Task: estimate the r2SCAN result for TiAg2RbF8 in P-1.
Answer: electron occupation of the 4p subshell per rubidium atom 6.0, occupied Rb 4p band centre relative to the VBM -8.55 eV, electron occupation of the 4d subshell per silver atom 9.6, occupied Ag 4d band centre relative to the VBM -1.89 eV, electron occupation of the 3d subshell per titanium atom 1.7 and occupied Ti 3d band centre relative to the VBM -5.17 eV

Q: What does r2SCAN give for CsNaSnF6 in Pbcn?
A: The electron occupation of the 2p subshell per fluorine atom is 5.7 and the occupied F 2p band centre relative to the VBM is -0.99 eV.

Task: estimate the r2SCAN result for AuSbOSe in P21.
Answer: electron occupation of the 5d subshell per gold atom 9.6, occupied Au 5d band centre relative to the VBM -2.91 eV, electron occupation of the 5s subshell per antimony atom 1.7, occupied Sb 5s band centre relative to the VBM -7.60 eV, electron occupation of the 5p subshell per antimony atom 1.8 and occupied Sb 5p band centre relative to the VBM -4.00 eV

Task: estimate the r2SCAN result for NiFeZrSi2 in I-4m2.
Answer: electron occupation of the 4d subshell per zirconium atom 3.1, centroid of the occupied Zr 4d PDOS (E_F = 0) -2.62 eV, electron occupation of the 3d subshell per iron atom 7.0, centroid of the occupied Fe 3d PDOS (E_F = 0) -1.99 eV, electron occupation of the 3d subshell per nickel atom 8.9 and centroid of the occupied Ni 3d PDOS (E_F = 0) -2.68 eV

Task: estimate the r2SCAN+rVV10 result for SnZrNiS3 in Cmcm.
Answer: electron occupation of the 3p subshell per sulfur atom 4.6 and centroid of the occupied S 3p PDOS (E_F = 0) -4.28 eV

Task: estimate the r2SCAN+rVV10 result for Sr2Pt2Bi in C2/c.
Answer: electron occupation of the 5d subshell per platinum atom 9.3, centroid of the occupied Pt 5d PDOS (E_F = 0) -2.95 eV, electron occupation of the 6s subshell per bismuth atom 1.8, centroid of the occupied Bi 6s PDOS (E_F = 0) -11.38 eV, electron occupation of the 6p subshell per bismuth atom 4.0 and centroid of the occupied Bi 6p PDOS (E_F = 0) -3.04 eV

Q: What does r2SCAN give for LaRe4GeSi in Amm2?
A: The electron occupation of the 5d subshell per lanthanum atom is 2.2, the centroid of the occupied La 5d PDOS (E_F = 0) is -2.49 eV, the electron occupation of the 4f subshell per lanthanum atom is 0.2, the centroid of the occupied La 4f PDOS (E_F = 0) is -1.56 eV, the electron occupation of the 5d subshell per rhenium atom is 5.9 and the centroid of the occupied Re 5d PDOS (E_F = 0) is -2.90 eV.

Task: estimate the r2SCAN result for BaPt2In3 in C2/m.
Answer: electron occupation of the 5p subshell per barium atom 5.9, centroid of the occupied Ba 5p PDOS (E_F = 0) -13.50 eV, electron occupation of the 5d subshell per platinum atom 9.1, centroid of the occupied Pt 5d PDOS (E_F = 0) -3.06 eV, electron occupation of the 5s subshell per indium atom 1.2 and centroid of the occupied In 5s PDOS (E_F = 0) -5.74 eV

Q: What does r2SCAN+rVV10 give for GaBiSe3 in Ama2?
A: The electron occupation of the 4p subshell per selenium atom is 4.5 and the occupied Se 4p band centre relative to the VBM is -2.19 eV.

Task: estimate the r2SCAN result for ZnCo2Cr in P4/mmm.
Answer: electron occupation of the 3d subshell per chromium atom 5.2, centroid of the occupied Cr 3d PDOS (E_F = 0) -2.32 eV, electron occupation of the 3d subshell per cobalt atom 7.9, centroid of the occupied Co 3d PDOS (E_F = 0) -2.30 eV, electron occupation of the 3d subshell per zinc atom 10 and centroid of the occupied Zn 3d PDOS (E_F = 0) -7.28 eV

Q: What does r2SCAN+rVV10 give for C8H8FNO2 in P2_1/c?
A: The electron occupation of the 2p subshell per nitrogen atom is 3.9, the occupied N 2p band centre relative to the VBM is -6.85 eV, the electron occupation of the 2p subshell per fluorine atom is 5.2 and the occupied F 2p band centre relative to the VBM is -5.56 eV.

Task: estimate the r2SCAN+rVV10 result for In2CrZr2Se6 in C2/m.
Answer: electron occupation of the 5s subshell per indium atom 1.8, occupied In 5s band centre relative to the VBM -4.02 eV, electron occupation of the 5p subshell per indium atom 1.0, electron occupation of the 3d subshell per chromium atom 4.8, occupied Cr 3d band centre relative to the VBM -2.41 eV and electron occupation of the 4d subshell per zirconium atom 2.7